Calculated properties

HfZr6N7 (C2/m), neutral zirconium vacancy (site 1 of 3), vs. pure elements, 28 atoms/cell | PET-OMAD-S (machine-learned potential) | E_form 3.45 eV
Hf4SnC2Bi (P-6m2), neutral Bi-on-Hf antisite (site 1 of 2), 32-atom cell, from the pure elements | MACE-MPA-0 (machine-learned potential) | E_form 4.17 eV
Ca2Ni3GaGe4 (P-4m2), neutral Ni-on-Ge antisite (site 2 of 3), 30-atom cell, from the pure elements | PET-OMat-S (machine-learned potential) | E_form 0.82 eV
CrFe4Rh (F-43m), neutral antisite iron on the rhodium sublattice, vs. pure elements, 24 atoms/cell | DFT (PBEsol) (remark: doubtful) | E_form 0.62 eV